Calculated properties

Within DFT-r2SCAN, rhombohedral InGaZnO4 (R3m) with Sc substituting for 25% of the In (3.1×10²¹ dopants per cm³) (crystal with Ga and Zn in separate layers, periodic array of neutral dopants, at the undoped r2SCAN lattice, site symmetry 3m) (remark: not checked against measurements) is found to have a mean nearest-neighbor distance of Sc of 2.152 Å, a shortest nearest-neighbor distance of Sc of 2.147 Å, a longest nearest-neighbor distance of Sc of 2.158 Å, a displacement of Sc from the lattice site of 0.01 Å and a mean nearest-neighbor distance of the replaced atom in the undoped host of 2.188 Å.